Calculated properties

Crystal  Space group  Case  Theory  Remark  Result
Na2CuF4  P21/c  -1.2% biaxial strain in the (010) plane  DFT-HSE06  -  net magnetic moment μ 0.14 Bohr magnetons per atom
In2CN2O2  P63/mmc  -  DFT-PBEsol  -  compression modulus 141 GPa
monoclinic C2Cl4  P21/c  at 2 GPa  SG4  -  calculated band gap Eg 3.48 eV
orthorhombic TaNb2N3  Immm  at 3 GPa  DFT-r2SCAN  -  longest N bond length in the first coordination shell 2.272 angstrom; ΔV/V0 -0.947 %
orthorhombic Hf2TiO5  Cmc21  at 8 GPa  DFT-PBEsol  -  electronic DOS in a window of about ±0.4 eV centered on the Fermi energy 0.390 states/eV per atom; DOS spin polarization near EF 12.66 %; maximum site-projected spin moment 0.320 μB
tetragonal AgAuZnSiS4  I-4  -  PET-MAD-S 1.6 (machine-learned potential)  -  minimum optical phonon frequency ω_min at the Γ point (imaginary modes negative) -59.06 cm⁻¹
hexagonal Sr2Ag2PSb  P-6m2  -  DFT-r2SCAN  -  mean atomic volume 26.1 Å3/atom
tetragonal Zr2FePd  P4/mmm  spins parallel  DFT-PBEsol  doubtful  net magnetic moment μ 0.21 Bohr magnetons per atom